| Crystal | Space group | Case | Functional | Remark | Result |
|---|---|---|---|---|---|
| InGa2NAs2 | Imm2 | gallium-site silicon (SiGa) (next to 4 As), Si doping level: 25% | OFR2 | - | density of states within about 0.4 eV of the Fermi level 0.180 states/eV per atom |
| In2Se | P6_3/mmc | indium-site lead (PbIn), site fraction 1/16 | HISS | doubtful: it relaxed to a cell whose proportions differ from the given one's by over 8% | density of states within about 0.4 eV of the Fermi level 0.254 states/eV per atom |
| Nb3Ru4Al | P4/mmm | neutral antisite niobium on the aluminum sublattice (NbAl), 32-site supercell | HISS | - | density of states within about 0.4 eV of the Fermi level 0.476 states/eV per atom |
| HfTi5N4 | P-1 | neutral titanium vacancy defect (VTi) (site 3 of 3), 30-site supercell | GGA-PBEsol | - | density of states within about 0.4 eV of the Fermi level 0.560 states/eV per atom |
| CrIr3 | Pm-3m | Nb substituting for Cr, 1 in 8 | r²SCAN | - | density of states within about 0.4 eV of the Fermi level 0.702 states/eV per atom; spin polarisation near the Fermi level 34.79 %; largest spin moment on one atom 2.483 μB |
| Ni2AuInSb | P3m1 | - | GGA-PBEsol | - | density of states within about 0.4 eV of the Fermi level 0.445 states/eV per atom |
| Rh3PtGa2 | P2/m | - | r2SCAN+rVV10 | - | density of states within about 0.4 eV of the Fermi level 0.662 states/eV per atom |
| Sc6IrSb2 | P31m | - | r²SCAN | - | density of states within about 0.4 eV of the Fermi level 1.014 states/eV per atom |
| Hf4CoAg | P4/mmm | - | PBEsol+SOC | - | density of states within about 0.4 eV of the Fermi level 0.729 states/eV per atom; largest spin moment on one atom 0.651 μB; largest orbital moment on one atom, in size 0.045 μB |
| Ge2Si5C | P3m1 | Ga substituting for Si (site 3 of 5), 5% Ga | GFN1-xTB (tight binding) | - | density of states within about 0.4 eV of the Fermi level 0.197 states/eV per atom |
| ZrPt2S2Se4 | P3m1 | sulfur-site arsenic (AsS) (next to 3 Pt), As doping level: 25% | LDA | - | density of states within about 0.4 eV of the Fermi level 0.263 states/eV per atom |
| Ca6AgGa5 | Cmmm | neutral calcium self-interstitial (Ca_i), 36-site supercell | r2SCAN+rVV10 | - | density of states within about 0.4 eV of the Fermi level 0.462 states/eV per atom |
| CsCl-type PdCu | - | copper-site cadmium (CdCu), site fraction 1/16 | GGA-PBEsol | doubtful | density of states within about 0.4 eV of the Fermi level 0.899 states/eV per atom |
| Mg3AuZn8 | R3m | Ga substituting for Zn (site 2 of 4), 3.12% Ga | HSE | - | density of states within about 0.4 eV of the Fermi level 0.237 states/eV per atom |
| Y2PdAu3Ga4 | P-4m2 | neutral gallium vacancy defect (VGa) (site 3 of 3), 30-site supercell | r²SCAN | - | density of states within about 0.4 eV of the Fermi level 0.428 states/eV per atom |
| TaMo3Ge4Si4 | Pm | Ga substituting for Si (next to 3 Ge, 3 Mo, 2 Si and 1 Ta), 12.5% Ga | GGA-PBEsol | - | density of states within about 0.4 eV of the Fermi level 0.311 states/eV per atom |
| HfPt8 | I4/mmm | neutral Pt vacancy (next to 1 Hf and 11 Pt), 27-atom cell | r2SCAN-L | - | density of states within about 0.4 eV of the Fermi level 0.837 states/eV per atom |
| Hf3AlN | Cmcm | hafnium-site ruthenium (RuHf) (15-fold site), site fraction 1/18 | HSE | - | density of states within about 0.4 eV of the Fermi level 0.365 states/eV per atom |
| Ru2NiAl2 | I4mm | neutral antisite aluminum on the ruthenium sublattice (AlRu) (next to 8 Al, 1 Ni and 5 Ru), 25-site supercell | HSEsol | - | density of states within about 0.4 eV of the Fermi level 0.524 states/eV per atom |
| Y2HfN3 | I4/mmm | - | HSE | - | density of states within about 0.4 eV of the Fermi level 0.152 states/eV per atom |
| Au3AgSn3 | R-3 | - | HISS | - | density of states within about 0.4 eV of the Fermi level 0.294 states/eV per atom |
| NbWMo2Se8 | Cm | neutral selenium vacancy defect (VSe) (site 4 of 8), 24-site supercell | HSE | - | density of states within about 0.4 eV of the Fermi level 0.260 states/eV per atom |
| TaW3S4Se4 | Imm2 | neutral Se-on-S antisite (next to 1 Ta and 2 W), 24-atom cell | rev-vdW-DF2 | - | density of states within about 0.4 eV of the Fermi level 0.279 states/eV per atom |
| Sr3Ag3Zn8 | C2/m | zinc-site aluminum (AlZn) (5-fold site), site fraction 1/16 | HSEsol | - | density of states within about 0.4 eV of the Fermi level 0.383 states/eV per atom |